Within r2SCAN with HSE06 band edges, a K dopant on a Ba site (KBa) in CaBa2TeO6 (space group Fm-3m) (Δμ at the growth limit of lowest defect ΔH_f) (remark: further charges may be stable) is found to have a defect formation energy of the +1 charge state for E_F at the valence band edge of 1.50 eV, a defect formation energy of the 0 charge state for E_F at the valence band edge of 0.96 eV and a defect formation energy of the -1 charge state for E_F at the valence band edge of 1.78 eV. Within r2SCAN with HSE06 band edges, a Zn dopant on a Li site (ZnLi) in lithium rhenium oxide (Li5ReO6) (space group C2/m) (on the 4g position, fractional coordinates 0, 0.32, 0) (remark: further charges may be stable) is found to have an unpaired-electron count n_unp at a net charge of +1 of 0.00 and an unpaired-electron count n_unp at a net charge of 0 of 1. A Hg-on-Cu antisite defect (HgCu) in stannite HgCu2SiTe4 (space group I-42m) (Δμ at the growth limit of lowest defect ΔH_f) was studied in r2SCAN+rVV10 with HSE06 band edges, where its defect formation energy of the +1 charge state for E_F at the valence band edge equals 0.07 eV and its defect formation energy of the 0 charge state for E_F at the valence band edge equals 0.91 eV. Within r2SCAN+rVV10 with HSE06 band edges, a Si dopant on a P site (SiP) in barium indium phosphide (Ba2In5P5) (space group Pnma) (4c position, (x, y, z) = (0.3, 0.25, 0.12), growth chemical potentials minimizing the defect's E_form) is found to have a defect formation energy of the 0 charge state for E_F at the valence band edge of 0.69 eV and a defect formation energy of the -1 charge state for E_F at the valence band edge of 0.71 eV. The (111) facet of lanthanum yttrium hafnium arsenide (La2YHfAs4) (space group P2/m) (As-terminated, with La2YHfAs2 beneath) was studied in r2SCAN+rVV10, where its surface energy σ equals 0.84 J m⁻². Within HSE, a F dopant on a C site complexed with an As dopant on a Si site (FC–AsSi) in 4H-SiC (remark: shallow levels aren't counted) is found to have a highest stable charge state of 2 e and a q_min (most negative stable charge) of 0 e. The (001) facet of lanthanum magnesium platinum germanide (LaMgPtGe2) (space group I-4m2) (terminated by half a plane of La, with Ge beneath) was studied in r²SCAN, where its direction-averaged surface stress (tensile positive) equals 0.9 N/m. C15 Fe2Zr(110) (terminated by half a plane of Fe, with ZrFe beneath) was studied in r²SCAN, where its vacuum work function equals 3.99 eV.